Computed values

SevenNet-0+D3(BJ) (machine-learned potential) run on CaBi2ZrO6 [R3], neutral zirconium on the bismuth site (Zr(Bi)) (site 2 of 2), 30-atom supercell, referenced to the pure elements finished: defect formation enthalpy ΔH_f = -4.70 eV
MACE-MPA-0+D3(BJ) (machine-learned potential) run on chalcopyrite copper gallium disulfide [I-42d], tellurium atom occupying a sulfur lattice site (Te(S)), 1 in every 16 substituted finished: substitution energy E_sub = 1.47 eV
N12-SX run on β-triberyllium dinitride, (10-10) slab, 4.9-Å-thick slab (remark: doubtful: it includes the strain energy of another functional's geometry) finished: surface formation energy = 1.76 J/m^2
PBEsol run on PuOF [P4/nmm], Cl substituting for O, 1 in 8 (remark: doubtful) finished: density of electronic states g(E) within roughly 0.4 eV on either side of the Fermi level = 1.638 states/eV per atom, near-E_F spin polarization = 100 %
r²SCAN+rVV10 run on Hf2ZrCrN4 [Pmmm] finished: density of electronic states g(E) within roughly 0.4 eV on either side of the Fermi level = 0.307 states/eV per atom, near-E_F spin polarization = 9.13 %, max. atomic spin moment m_s = 2.732 μB
PBEsol+DMFT run on TaW2MoP4 [P3m1] finished: maximum long-time d-shell magnetic moment in the paramagnetic phase = 0.097 μB, instantaneous d-shell moment (maximum over sites) = 1.727 μB
HSE06 run on CoNi2Pt2Pd [I-4m2] (remark: doubtful: it includes the strain energy of another functional's geometry) finished: ΔH_f = -0.27 eV atom⁻¹
v2-sregTM run on Ir2Rh, (001) thin film, approximately 11 Å thick finished: workfunction = 5.38 eV
PBEsol run on Y2LuScO6 [P21/c], (001) slab, 8.6-Å-thick slab finished: electron affinity (EA) = 2.53 eV
r2SCAN run on hexagonal LaH3O3 finished: atomic volume = 10.2 A^3/atom
MN15 run on ScAg3As2O8 [C2/m], N substituting for O (site 1 of 3), 1 in 16 (remark: doubtful: the step to a band edge, which was taken from another method's bands, may not hold here) finished: calculated largest energy gap near the Fermi level = 4.164 eV, calculated ε(lowest unoccupied) − ε(highest occupied) = 4.164 eV
r2SCAN run on Cu4Zn3 [R-3] finished: a = 10.88 angstrom, lattice parameter c = 5.033 angstrom
r²SCAN+D3(BJ) run on HfTaSnSe6 [P3m1], niobium atom occupying a tantalum lattice site (Nb(Ta)), 1 in every 4 substituted finished: a = 3.692 angstrom, lattice parameter c = 18.65 angstrom, mean distance between the dopant and its 6 nearest neighbours = 2.648 angstrom, volume change per atom = 0.016 %
LDA run on MnFe3PdNi [Pm], cobalt atom occupying a palladium lattice site (Co(Pd)), 1 in every 6 substituted (remark: doubtful: a reported test of magnetic order or of stability may not show what is said of it) finished: M_tot per cell = 73.47 μB, max. atomic spin moment m_s = 3.008 μB
r2SCAN run on HfCuGa [P-62m] finished: a = 6.465 angstrom, lattice parameter c = 3.921 angstrom, density ρ = 10.94 g/cm3, mean NN distance = 2.564 angstrom, mean Hf–neighbor distance (15 nearest neighbors) = 3.016 angstrom
mBEEF run on Rb2NaRhBr6 [P-3m1], (11-20) slab, 11.0-Å-thick slab finished: ionization energy = 6.33 eV
r2SCAN run on NbW3Mo2 [Imma], (110) slab, 8.1-Å-thick slab finished: mean NN distance = 2.610 angstrom, film thickness (nucleus to nucleus) = 7.003 angstrom, smallest interatomic separation = 2.478 angstrom
PET-MAD-S 1.6 (machine-learned potential) run on NbWGe2Si2 [P4mm], neutral germanium vacancy defect (v(Ge)) (next to 4 Ge, 1 Nb, 1 Si and 4 W), 24-atom supercell, referenced to the pure elements finished: defect formation enthalpy ΔH_f = 1.64 eV
rMS-RPBEl run on LaYBiTe [R3m], Br substituting for Te, 1 in 7 (remark: doubtful: it includes the strain energy of another functional's geometry) finished: substitution energy E_sub = 0.99 eV
r2SCAN run on Sc3PdAg3O8 [C2/m], neutral scandium on the silver site (Sc(Ag)) (site 2 of 2), 30 atoms per supercell finished: average outward movement of the atoms coordinating the defect site = -0.458 angstrom, maximum host-atom displacement = 1.340 angstrom
HISS+SOC run on Co2Ga2Ge [P-3m1], (10-10) slab, 13.7-Å-thick slab (remark: doubtful: it includes the strain energy of another functional's geometry) finished: surface formation energy = 1.99 J/m^2
PBEsol run on Y7Pd2Se2 [Imm2], (010) slab, 15.2-Å-thick slab finished: workfunction = 3.69 eV
r2SCAN run on ordered Ge1.5Si5.5C [P1], boron atom occupying a carbon lattice site (B(C)) (next to 4 Si), 1 in every 4 substituted finished: density of electronic states g(E) within roughly 0.4 eV on either side of the Fermi level = 0.092 states/eV per atom
HSE06 run on ZrNbCAs [P-3m1], (11-20) slab, 6.7-Å-thick slab (remark: doubtful: it includes the strain energy of another functional's geometry) finished: surface formation energy = 2.37 J/m^2